## GaTe, sheet
HSE06+D3(BJ) results
E_vac − E_VBM: 5.5 eV

## hexagonal Ti₂TaAlC₂ [P6₃mc, no. 186], substitutional niobium impurity at the tantalum site, 25% Nb substitution
PBEsol results
cell length a: 3.071 Å
lattice parameter c: 18.53 Å
mean distance between the dopant and its 3 nearest neighbours: 2.134 Å
relative change in volume per atom: 0.093 %